(110)-oriented TiTa2NbC4 surface (space group P4mm, #99), 8.8 Å film / r2SCAN / mean nearest-neighbor separation: 2.116 Å / film thickness t from the outermost nuclear positions: 6.760 Å / min. internuclear distance: 2.036 Å
(110)-oriented MgRuCoGe surface (space group F-43m, #216), 10.4 Å film / r2SCAN / mean nearest-neighbor separation: 2.507 Å / film thickness t from the outermost nuclear positions: 9.209 Å / min. internuclear distance: 2.437 Å
bismuth oxysulphide (Bi2O2S) (space group Pnnm, #58), (001) slab, 7.6 Å film / HSE06 / mean nearest-neighbor separation: 2.252 Å / film thickness t from the outermost nuclear positions: 6.071 Å / min. internuclear distance: 2.070 Å
(110)-oriented Co3Pt5 surface (space group P4/mmm, #123), 5.7 Å film / PBEsol / mean nearest-neighbor separation: 2.558 Å / film thickness t from the outermost nuclear positions: 3.778 Å / min. internuclear distance: 2.512 Å
(10-10)-oriented TiCoAl surface (space group P63/mmc, #194), 3.6 Å film / r2SCAN / mean nearest-neighbor separation: 2.161 Å / film thickness t from the outermost nuclear positions: 2.857 Å / min. internuclear distance: 1.966 Å
Pd2Ga2Al, (10-10) thin film, about 11 Å thick (on the ordered crystal's own axes), with Tl for the outermost Ga / PBEsol / mean nearest-neighbor separation: 2.517 Å / z_max − z_min of the atomic positions: 10.98 Å / substituent–host NN distance in the slab: 2.642 Å
(11-20)-oriented Cr2SbTe6 surface (space group P-31m, #162), 7.0 Å film / PBEsol (remark: not the ground state) / mean nearest-neighbor separation: 2.593 Å / film thickness t from the outermost nuclear positions: 6.045 Å / min. internuclear distance: 2.515 Å
(010)-oriented Rh4NiZn surface (space group C2/m, #12), 3.9 Å film / r2SCAN / mean nearest-neighbor separation: 2.505 Å / film thickness t from the outermost nuclear positions: 2.458 Å / min. internuclear distance: 2.457 Å
CdZnS2 (space group Pmn21), (110) surface, 3.4 Å film / HSE06 / mean nearest-neighbor separation: 2.309 Å / film thickness t from the outermost nuclear positions: 1.708 Å / min. internuclear distance: 2.259 Å
TlCl2Br (space group Cm), sheet, 2 layers / HSE06+D3 / mean nearest-neighbor separation: 2.633 Å / z_max − z_min of the atomic positions: 9.461 Å / mean interlayer spacing ⟨d⟩: 6.377 Å
Sc5Co4Ga (space group P4/mmm), (110) surface, 8.8 Å film / r2SCAN / mean nearest-neighbor separation: 2.662 Å / film thickness t from the outermost nuclear positions: 6.992 Å / min. internuclear distance: 2.565 Å
(110)-oriented Ni3Ga2Al surface (space group P4/mmm, #123), 8.1 Å film / r2SCAN / mean nearest-neighbor separation: 2.432 Å / film thickness t from the outermost nuclear positions: 6.449 Å / min. internuclear distance: 2.379 Å
(100)-oriented Zr4TaC4 surface (space group I4/m, #87), 10.9 Å film / r2SCAN / mean nearest-neighbor separation: 2.174 Å / film thickness t from the outermost nuclear positions: 10.17 Å / min. internuclear distance: 2.022 Å
(010)-oriented LaSbP2 surface (space group Cm, #8), 15.9 Å film / r2SCAN / mean nearest-neighbor separation: 2.633 Å / film thickness t from the outermost nuclear positions: 14.50 Å
scandium sesquitelluride (Sc2Te3) (space group Fddd, #70), (001) slab, 6.1 Å film / HSE06 / mean nearest-neighbor separation: 2.820 Å / film thickness t from the outermost nuclear positions: 4.198 Å / min. internuclear distance: 2.780 Å
(10-10)-oriented U4ReOsAl6 surface (space group P-3m1, #164), 13.6 Å film / PBEsol / mean nearest-neighbor separation: 2.576 Å / film thickness t from the outermost nuclear positions: 11.94 Å / min. internuclear distance: 2.505 Å
(10-10)-oriented Sc3PtGa2Al3 surface (space group P-62m, #189), 5.8 Å film / r2SCAN / mean nearest-neighbor separation: 2.652 Å / film thickness t from the outermost nuclear positions: 4.612 Å / min. internuclear distance: 2.612 Å
(100)-oriented KNa2VO4 surface (space group I-42m, #121), 11.5 Å film / HSE06 / mean nearest-neighbor separation: 1.969 Å / film thickness t from the outermost nuclear positions: 10.27 Å / min. internuclear distance: 1.675 Å
(010)-oriented TiMnSb surface (space group Pnma, #62), 7.6 Å film / r2SCAN (remark: doubtful) / mean nearest-neighbor separation: 2.693 Å / film thickness t from the outermost nuclear positions: 6.501 Å / min. internuclear distance: 2.627 Å
Au2Zn3 (space group Fdd2), (100) surface, 6.9 Å film / r2SCAN / mean nearest-neighbor separation: 2.600 Å / film thickness t from the outermost nuclear positions: 5.090 Å / min. internuclear distance: 2.552 Å
(10-10)-oriented PbSnS2 surface (space group P-3m1, #164), 8.3 Å film / r2SCAN / mean nearest-neighbor separation: 2.659 Å / film thickness t from the outermost nuclear positions: 6.903 Å / min. internuclear distance: 2.559 Å
Y7Pd2S2, (010) thin film, about 15 Å thick (on the ordered crystal's own axes), with La for the outermost Y / PBEsol / mean nearest-neighbor separation: 2.798 Å / z_max − z_min of the atomic positions: 13.60 Å / substituent–host NN distance in the slab: 2.756 Å
(110)-oriented Ba4Mg5La surface (space group P4/mmm, #123), 5.9 Å film / r2SCAN / mean nearest-neighbor separation: 3.438 Å / film thickness t from the outermost nuclear positions: 3.568 Å / min. internuclear distance: 3.188 Å
(100)-oriented Ag3Cu surface (space group P4/nmm, #129), 7.1 Å film / r2SCAN / mean nearest-neighbor separation: 2.682 Å / film thickness t from the outermost nuclear positions: 5.755 Å / min. internuclear distance: 2.409 Å